{"compound": "bare Mo(110) surface", "system": "F atom (bonded to 3 Mo of the surface; one of 6 alike) of reacted SF6 (split into S (on Mo) and 6 × F (on Mo)), surface coverage 0.89 nm⁻²", "method": "RPBE ΔSCF on r2SCAN+rVV10 geometries", "remark": "its lab check passed, but had no case like this; other products may be lower", "F 1s core-level binding energy (CLBE, Fermi-level reference, aligned to one measured peak) [eV]": 684.60}
{"compound": "second intermediate in the aqueous cleavage of the Si-N bond of Si(NH2)2F-NHSiH3 (a cluster model of silicon nitride) by F⁻", "system": "4 further explicit waters, etchant at 1 mol/L, associative path; at this point: adduct", "method": "ωB97M-V/SMD//B3LYP-D4", "WBI of the Si–N bond to the leaving group": 0.75, "intrinsic atomic orbital partial charge on the central silicon atom [e]": 1.81, "IAO charge q(N) of the leaving atom [e]": -1.20, "bond order (Wiberg) of the new Si–O linkage": 0.69}
{"compound": "α-cristobalite SiO2(101) with 4.9 single silanols per nm²", "system": "N atom (in a molecule with no bond to the surface; bonded to 3 C; accepting an H bond from O) of intact adsorbed NEt3, coverage 0.61 per nm²", "method": "PBEsol ΔSCF on r2SCAN+rVV10 geometries", "remark": "its lab check passed, but had no case like this", "N 1s core-level binding energy (CLBE, from the surface's pre-adsorption vacuum level, aligned to one measured peak) [eV]": 405.31}
{"compound": "orthorhombic Pbcn HfO2", "system": "polar-phase (001) in-plane lattice, ε∥ = -1%, this phase in its lowest-energy epitaxial orientation", "method": "PBEsol", "remark": "not checked against measurements", "theoretical band gap [eV]": 4.79}
{"compound": "gas-phase silyl group transfer between TaF5 and Si2Cl6 producing Ta(SiCl3)F4 and SiCl3F", "method": "r2SCAN-D4//ωB97X-D3(BJ)", "remark": "not checked against measurements", "ΔH‡ (298 K, singlet path, vs. separated reactants) [kJ/mol]": 117.8}
{"compound": "a-InGaZnO4 model prepared by cooling at 270 K/ps", "system": "O atom (bonded to 1 In, 1 Ga and 1 Zn; 3.10 Å from the defect) at interstitial H (charge -1; as H on metal; nearest metals In at 1.8 Å, Zn at 2.0 Å, Zn at 2.5 Å, Ga at 3.2 Å and Zn at 3.2 Å)", "method": "r2SCAN", "remark": "not checked against measurements; a learned potential made the glass; usually not the lowest form at this charge; includes a lasting rearrangement of the glass; without the cell's charged background, about 0.2 eV higher per unit of positive charge; with the core hole its sign may differ", "O 1s XPS binding energy shift (initial-state approximation) referenced to the mean of all O sites in the defect-free film [eV]": -0.15, "initial-state O 1s core-level binding energy shift relative to the same atom in the defect-free structure [eV]": -0.11}
{"compound": "Cu substituting for Al at the Σ9 (221)[1-10] symmetric tilt grain boundary in CsCl-type RuAl", "system": "one Al atom replaced by solute per 0.80 nm² of GB, 2.6 Å from the boundary plane", "method": "r2SCAN", "remark": "not checked against measurements", "ΔE_seg from a substitutional site in bulk RuAl (negative = attractive) [eV]": -0.13}
{"compound": "La1 Si2", "space_group": "I41/amd, tetragonal", "system": "Si_i", "method": "PBEsol + transition-state theory with r2SCAN vibrations", "remark": "the same calculation in r2SCAN missed its lab check on diffusion in compounds; a lower path may exist", "log10 Dd ∥ c (defect diffusivity in cm²/s, T = 300 °C)": -10.0}
{"compound": "gas-phase reaction Bi(OMe)3 + NH3 → Bi(NH2)(OMe)2 + MeOH", "method": "transition-state theory on PBE0-D3(BJ)", "remark": "not checked against measurements; the saddle lies below the separated products; the barrier from the reactants' complex may be much higher", "log10 of the pseudo-first-order rate constant in s⁻¹ at 100 Pa of co-reactant and 200 °C": -0.3, "log10 of the pseudo-first-order rate constant in s⁻¹ at 100 Pa of co-reactant and 300 °C": 0.2, "log10 of the pseudo-first-order rate constant in s⁻¹ at 100 Pa of co-reactant and 400 °C": 0.5}
{"compound": "transfer of one hydrogen atom from adsorbed CH2N to the Mo/N-terminated β-Mo2N(001) surface to leave adsorbed HCN", "method": "r2SCAN+rVV10//rev-vdW-DF2", "remark": "the same calculation in rev-vdW-DF2 missed its lab check", "transition-state energy relative to the adsorbed reactant [eV]": 0.43}
{"compound": "ethylenediamine-promoted hydrolytic cleavage of the Si–N bond of Si(NHSiH3)3-NH2 (a cluster representing silicon nitride) in water", "system": "extra explicit waters: 3, etchant: 1 M, mechanism: associative", "method": "r2SCAN-D4/SMD//B3LYP-D4", "remark": "this method missed its lab check; ωB97M-V's Si-N barriers are far below those from measured etch rates", "effective activation Gibbs energy at 25 °C (maximum rise above the lowest preceding minimum, reactants included) [kJ/mol]": 53.8, "log10 k (Eyring, per bond, k in s⁻¹, 25 °C, 1 M etchant)": 3.4}
{"compound": "clean GaAs(001)-c(4×4)β", "system": "reaction SiH4(g) → SiH3* + H* (dissociative adsorption) at the two atoms of one dimer (bare As and bare As), the dimer is the middle one of its block, 1.28 nm² cell", "method": "RPBE//r2SCAN+rVV10", "remark": "not checked against measurements; other bonds change too", "reaction energy with the separated reactants as the zero of energy, to the product [eV]": 1.20}
{"compound": "MgO", "space_group": "Fm-3m", "system": "N on O's site, charge +2, spin 1/2, about C2v symmetry", "method": "DD-PBE0 on HSE06 geometries", "remark": "this charge is never the stable one", "total magnesium spin population [electrons]": 0.04, "total nitrogen spin population [electrons]": 0.75, "total oxygen spin population [electrons]": 0.21}
{"compound": "crystalline ZrF4", "space_group": "C2/c", "system": "etch reaction ZrF4(s) + 4 HBr(g) → ZrBr4(g) + 4 HF(g)", "method": "rev-vdW-DF2//r2SCAN+rVV10", "remark": "only r2SCAN+rVV10 has a lab check's verdict", "ΔE_overall per atom removed [eV]": 2.74}
{"compound": "amorphous Si3N4 with surface densities of 4.3 NH2 and 4.3 NH per nm²", "system": "Si3H8 adsorbed, supercell area of 1.16 nm²", "method": "r2SCAN+rVV10", "remark": "one patch of a glass that a learned potential made; the slab has a lower form", "change in surface dipole moment per simulation cell upon adsorption (positive when its positive end faces outward) [e Å]": -0.30, "zero-point vibrational energy correction to E_ads [eV]": 0.04, "harmonic adsorption entropy at 250 °C and 1 bar [J/(mol K)]": -170}
{"compound": "a-In–Ga–Zn–O with cation ratio In:Ga:Zn = 3:2:1", "system": "O atom (bonded to 3 In and 1 Ga; 2.77 Å from the defect) at an O vacancy holding one H (charge +1; as H on metal; the missing O was bonded to 3 In and 1 Ga; nearest metals Ga at 2.1 Å, In at 2.2 Å, In at 2.3 Å, In at 2.6 Å and Zn at 3.6 Å)", "method": "r2SCAN", "remark": "such values missed their lab check; a learned potential made the glass; the sign means little, as η is near 1", "NQCC C_Q for ¹⁷O [MHz]": 1.87, "asymmetry parameter of the nuclear quadrupole interaction": 0.90}
{"compound": "gas-phase reaction Al(C2H5)2(EtCp) → Al(C2H5)(EtCp) + C2H5", "method": "r2SCAN+rVV10//PBE0-D3(BJ)", "remark": "not checked against measurements", "298 K enthalpy of reaction [kJ/mol]": 271.8}
{"compound": "a-In–Ga–Zn–O with cation ratio In:Ga:Zn = 1:1:4", "system": "Zn atom (with a share of the trapped electrons; neighbours O at 1.98, 2.00 and 2.02 Å; nearest metal Zn at 2.52 Å; 1.86 Å from the defect) at an O vacancy (charge 0; the missing O was bonded to 4 Zn; nearest metals Zn at 1.5 Å, Zn at 1.8 Å, Zn at 1.9 Å, Zn at 3.2 Å and Zn at 3.3 Å)", "method": "LAK on r2SCAN geometries", "remark": "such values missed their lab check; a learned potential made the glass", "C_Q(⁶⁷Zn) [MHz]": -8.5, "asymmetry parameter of the nuclear quadrupole interaction": 0.20}
{"compound": "Sc substituting for Al at the coincidence interface of Al3Sc(111) with N-terminated WC-type TaN(0001)", "system": "one antisite atom per 0.87 nm², matched at 1:4 surface cells, rotated by 0°, TaN strained by -1.6% and -1.6%", "method": "RPBE", "remark": "the same calculation in r2SCAN missed its lab check; an idealized interface, with no sites tried inside the TaN; the conductor would break within itself first; the fracture surfaces are metastable", "antisite-induced change in W_sep per atom, Rice–Wang thermodynamic model, antisite on the Al3Sc fracture surface (negative if embrittling) [eV]": 1.16}
{"compound": "amorphous Al2O3 film surface with an areal OH density of 7.2/nm²", "system": "reaction O-H* + MoCl5 → O-MoCl4* + HCl at a full inhibitor layer of pyrrole (bound by pyrrole + OH* → C4H4N* + H2O; 2.7 per nm²), less one molecule per cell,, 1.11 nm² slab cell, gas phase at 10 Pa", "method": "transition-state theory on HSE06-D3(BJ)//r2SCAN+rVV10", "remark": "not checked against measurements; an unconfirmed saddle; its electronic state is in doubt; one patch of a glass that a learned potential made; the slab has a lower form; with estimated vibrations", "Arrhenius activation energy for reaction from the adsorbed state (400 °C) [eV]": 0.75, "log10 of the first-order rate constant for reaction of the adsorbed species, in s⁻¹, at 400 °C": 7.6, "log10(k_rev/s⁻¹) at 400 °C": 11.7}
{"compound": "otherwise H-covered Si(110)", "system": "reaction SiH4(g) → SiH3* + H* (dissociative adsorption) at two top atoms that surface each other across a trough (bare Si and bare Si), 1.25 nm² cell", "method": "r2SCAN+rVV10", "change in activation energy on including ZPE, with the adsorbed state as the initial state [eV]": -0.05, "ΔE_ZPE of the TS with respect to the separated reactants [eV]": -0.03, "ZPE correction to the adsorption energy of the unreacted adsorbed state [eV]": 0.02, "ZPE correction to the reaction energy, separated reactants → product [eV]": 0.06}
{"compound": "self-trapped hole center in the peroxide configuration (q = +2) in amorphous In-Ga-Zn oxide (10:1:1 cation ratio)", "system": "charge +2, as a peroxide ion, with O bonded to Ga at 2.02 Å, In at 2.16 Å, and O bonded to In at 2.15 Å, In at 2.28 Å", "method": "r2SCAN", "remark": "a learned potential made the glass", "O–O bond length [Å]": 1.475, "highest harmonic vibrational frequency of the defect atoms (host fixed) [cm^-1]": 887, "mean q_Bader of that O [e]": -0.71}
{"compound": "Gd-doped wurtzite AlN with Gd on 25% of cation sites", "system": "unstressed, one Al36Gd12N48 SQS, uniform polarity inversion across the flat-layer hexagonal state", "method": "r2SCAN", "ferroelectric polarization Ps along c, half of the total reversal 2P_s [μC/cm²]": 113.9}
{"compound": "pristine Cu(111)", "system": "bis(cyclopentadienyl)cobalt adsorbed, supercell area of 0.88 nm²", "method": "RPBE//r2SCAN+rVV10", "remark": "not checked against measurements", "energy change on adsorption of the intact molecule (negative if bound) [eV]": 0.03}